DFT results

DD-r²SCAN gives antimony substituting for zirconium (SbZr) in monoclinic zirconia (space group No. 14) (net spin 1 μB at charge 0 and 0 μB at charge -1) (remark: one charge is never the lowest (negative U); such values missed their lab check) a relaxation energy (charge 0, from the geometry of charge -1) of 1.18 eV, a Huang Rhys factor (charge 0, from the geometry of charge -1) of 26, an effective phonon energy (charge 0, along the 0/-1 configuration coordinate) of 40 meV, a relaxation energy (charge -1, from the geometry of charge 0) of 1.25 eV, a Huang Rhys factor (charge -1, from the geometry of charge 0) of 30 and an effective phonon energy (charge -1, along the 0/-1 configuration coordinate) of 37 meV.
DD-r²SCAN predicts that Ca on Ga's site next to a vacancy of Ga in β-Ga2O3 (space group C2/m) (on the Ga site with 4 O neighbours at a mean 1.84 Å and the Ga site with 6 O neighbours at a mean 2.00 Å, net spin 2 μB at charge +2 and 1 μB at charge +1, in a metastable form at charge +2 and +1) (remark: one charge is never the lowest (negative U); the same atoms are lower as another defect; may be a broken-symmetry spin state; from an extrapolated curve; such values missed their lab check) has a relaxation energy (charge +2, from the geometry of charge +1) of 1.16 eV and a Huang Rhys factor (charge +2, from the geometry of charge +1) of 28.